{"compound": "O vacancy with added 2 H near the interface of amorphous SiO₂ on amorphous InGaZnO₄ (model 2)", "system": "z = 2.3 Å into amorphous InGaZnO₄, with z = 0 at interface 1", "method": "HSE06", "remark": "one site in one model; this method missed its lab check", "isotropic In-115 hyperfine coupling of the atom with the most spin (charge state +1) [MHz]": 6126.0}
{"compound": "defect complex of an oxygen vacancy and an added hydrogen atom near the a-Al₂O₃/a-InGaZnO₄ heterointerface", "system": "z = 0.4 Å into amorphous Al₂O₃, with z = 0 at interface 2", "method": "HSE06", "remark": "one site in one model; the passivant doesn't stay bonded at the defect; this method missed its lab check", "isotropic In-115 hyperfine coupling of the atom with the most spin (charge state +2) [MHz]": 7685.3}
{"compound": "oxygen vacancy near the a-Al₂O₃/a-In₃GaZn₂O₈ interface", "system": "site in the amorphous In₃GaZn₂O₈ film, 0.1 Å off interface 1, bonds to 1 aluminum, 1 gallium and 1 indium", "method": "HSE06", "remark": "one site in one model; this method missed its lab check", "isotropic In-115 hyperfine coupling of the atom with the most spin (charge state +1) [MHz]": 7331.4}
{"compound": "As vacancy close to the interface between Al₂O₃ and the cation-terminated (001) surface of In₀.₅Ga₀.₅As", "system": "In₀.₅Ga₀.₅As side of interface 2 between the lower cation-terminated In₀.₅Ga₀.₅As(001) surface and Al₂O₃, depth 7.9 Å, site bonded to 2 Ga and 2 In", "method": "HSE06", "remark": "one site in one model; this method missed its lab check", "isotropic In-115 hyperfine coupling of the atom with the most spin (charge state -2) [MHz]": 2019.9}